First-principles data

- BaLaPd10 [Pmmm]: r2SCAN lightness in the CIE L*a*b* color space 80, a* coordinate in CIELAB color space 0.00, CIELAB b* 2, CIELAB chroma 2
- Y5Si3 [#193]: r2SCAN lightness in the CIE L*a*b* color space 73, a* coordinate in CIELAB color space 2, CIELAB b* -2, CIELAB chroma 3
- BiNi2Te2 [R-3m]: r2SCAN+rVV10 lightness in the CIE L*a*b* color space 81, a* coordinate in CIELAB color space -1, CIELAB b* -3, CIELAB chroma 3
- Lu3Ru2Hg [#123]: r2SCAN lightness in the CIE L*a*b* color space 73, a* coordinate in CIELAB color space 1, CIELAB b* 4, CIELAB chroma 4
- CaCuP2 [#42]: r2SCAN lightness in the CIE L*a*b* color space 66, a* coordinate in CIELAB color space 3, CIELAB b* 4, CIELAB chroma 5
- CaAg2Ga [#166]: r2SCAN lightness in the CIE L*a*b* color space 85, a* coordinate in CIELAB color space -1, CIELAB b* 26, CIELAB chroma 26
- EuNi2Cu3 [#191]: r2SCAN lightness in the CIE L*a*b* color space 79, a* coordinate in CIELAB color space 6, CIELAB b* -1, CIELAB chroma 6
- IrPt7 [#225]: r2SCAN lightness in the CIE L*a*b* color space 91, a* coordinate in CIELAB color space -1, CIELAB b* 3, CIELAB chroma 3
- LaNiCuGe2 [#129]: r2SCAN lightness in the CIE L*a*b* color space 70, a* coordinate in CIELAB color space 4, CIELAB b* 1, CIELAB chroma 4
- rutile platinum dioxide: r2SCAN lightness in the CIE L*a*b* color space 61, a* coordinate in CIELAB color space 0.00, CIELAB b* -1, CIELAB chroma 1
- Ca5Ag2Zn [#140]: r2SCAN lightness in the CIE L*a*b* color space 89, a* coordinate in CIELAB color space 0.00, CIELAB b* 4, CIELAB chroma 4
- BaIr2Al5 [Immm]: r2SCAN lightness in the CIE L*a*b* color space 73, a* coordinate in CIELAB color space 4, CIELAB b* 9, CIELAB chroma 9
- Zn3Ga4 [#148]: r2SCAN lightness in the CIE L*a*b* color space 97, a* coordinate in CIELAB color space 0.00, CIELAB b* 0.00, CIELAB chroma 0.00
- Sc3Mg2Pd3 [#71]: r2SCAN lightness in the CIE L*a*b* color space 78, a* coordinate in CIELAB color space 1, CIELAB b* 23, CIELAB chroma 23
- RbPbBi [#44]: r2SCAN+rVV10 lightness in the CIE L*a*b* color space 88, a* coordinate in CIELAB color space 0.00, CIELAB b* 4, CIELAB chroma 4
- IrGa2 [Pnma]: r2SCAN lightness in the CIE L*a*b* color space 73, a* coordinate in CIELAB color space 2, CIELAB b* -1, CIELAB chroma 2
- La4BiSb2Se [#10]: r2SCAN+rVV10 lightness in the CIE L*a*b* color space 66, a* coordinate in CIELAB color space 0.00, CIELAB b* -1, CIELAB chroma 1
- YScCo2Ge2 [#164]: r2SCAN lightness in the CIE L*a*b* color space 71, a* coordinate in CIELAB color space 2, CIELAB b* 7, CIELAB chroma 7
- Ca2Au2In [#127]: r2SCAN lightness in the CIE L*a*b* color space 81, a* coordinate in CIELAB color space 2, CIELAB b* 4, CIELAB chroma 4
- YFe2C2 [#70]: r2SCAN lightness in the CIE L*a*b* color space 78, a* coordinate in CIELAB color space -3, CIELAB b* 9, CIELAB chroma 9
- La2YRh9 [#166]: r2SCAN lightness in the CIE L*a*b* color space 83, a* coordinate in CIELAB color space 1, CIELAB b* 4, CIELAB chroma 4
- DyCuAs2 [P4/nmm]: r2SCAN lightness in the CIE L*a*b* color space 72, a* coordinate in CIELAB color space 5, CIELAB b* 5, CIELAB chroma 7
- SrPd2AsP [#107]: r2SCAN lightness in the CIE L*a*b* color space 74, a* coordinate in CIELAB color space 5, CIELAB b* 3, CIELAB chroma 6
- LaSc2In3 [#123]: r2SCAN lightness in the CIE L*a*b* color space 79, a* coordinate in CIELAB color space -2, CIELAB b* 3, CIELAB chroma 4